crystal; space group; theory; remark; hole mass (harmonic mean over directions) [m_e]
monoclinic C5H5Cl3Ti; P2_1/m; DFT-r2SCAN; doubtful; 4.260